DFT results

Calculations on Sr10MgRu4O20 (space group I4/m) with DFT (r2SCAN) yield a gap slope with pressure of 2.6 meV/GPa, a calculated gap slope with log volume of -0.34 eV, a log moment slope with log volume of 0.48 and a hydrostatic bulk modulus of 133 GPa.
Calculations on Re3S4Br (space group P21/c) with DFT (r2SCAN) yield a gap slope with pressure of -40.2 meV/GPa, a calculated gap slope with log volume of 0.60 eV, a calculated least direct gap slope with log volume of 0.47 eV and a hydrostatic bulk modulus of 15.0 GPa.
Calculations on KAg(NO3)2 (space group P21/c) with DFT (r2SCAN) yield a gap slope with pressure of -48.5 meV/GPa, a calculated gap slope with log volume of 1.21 eV, a calculated least direct gap slope with log volume of 1.21 eV and a hydrostatic bulk modulus of 24.9 GPa.
Calculations on BaVOF4 (space group Fdd2) with r²SCAN+U yield a gap slope with pressure of -8.7 meV/GPa, a calculated gap slope with log volume of 0.46 eV, a calculated least direct gap slope with log volume of 0.37 eV, a log moment slope with log volume of 0.10 and a hydrostatic bulk modulus of 52.9 GPa.
Calculations on ordered AgInTe0.5S1.5 (space group C2) with r²SCAN+rVV10 yield a gap slope with pressure of 30.2 meV/GPa, a calculated gap slope with log volume of -1.67 eV, a calculated least direct gap slope with log volume of -1.67 eV and a hydrostatic bulk modulus of 55.3 GPa.
Calculations on BaIn2Se4 (space group Cccm) with r²SCAN+rVV10 yield a gap slope with pressure of 35.0 meV/GPa, a calculated gap slope with log volume of -1.03 eV, a calculated least direct gap slope with log volume of -1.04 eV and a hydrostatic bulk modulus of 29.5 GPa.
Calculations on C22H28N2O4 (space group P-1) with r²SCAN+rVV10 yield a gap slope with pressure of -78.7 meV/GPa, a calculated gap slope with log volume of 1.01 eV, a calculated least direct gap slope with log volume of 0.91 eV and a hydrostatic bulk modulus of 12.9 GPa.
With DFT (r2SCAN), we obtain for BaMgB2O5 (space group P21/c) a gap slope with pressure of 91.2 meV/GPa, a calculated gap slope with log volume of -6.04 eV, a calculated least direct gap slope with log volume of -5.94 eV and a hydrostatic bulk modulus of 66.2 GPa.